First-principles data

At the HSE06 hybrid DFT level, an Os_Zr center in m-ZrO2 (charge 0, spin 1, about C1 symmetry, nucleus: O with 1 Os at 1.92 Å and 2 Zr at 2.08 to 2.22 Å, 1.92 Å from the atom with the most spin) shows a ¹⁷O A_iso of -5.59 MHz, an anisotropic ¹⁷O hyperfine coupling constant b (A∥ = a + 2b) of 6.49 MHz, a quadrupolar coupling constant χ of oxygen-17 of -3.64 MHz, an EFG asymmetry parameter η of 0.34, a site spin magnetisation (Voronoi-cell integration) of 0.155 electrons and a s-orbital spin population in the atom's PAW sphere of 0.002 electrons. According to PBEsol on HSE06 geometries, a N_O-Zn_Al pair in α-Al2O3 (space group No. 167) (charge -1, spin 1/2, about C1 symmetry, nucleus: O with 3 Al at 1.81 to 1.91 Å and 1 Zn at 2.19 Å, 2.67 Å from the atom with the most spin) has a ¹⁷O A_iso of -10.4 MHz, an anisotropic ¹⁷O hyperfine coupling constant b (A∥ = a + 2b) of -5.12 MHz, a quadrupolar coupling constant χ of oxygen-17 of 2.34 MHz and a site spin magnetisation (Voronoi-cell integration) of 0.030 electrons.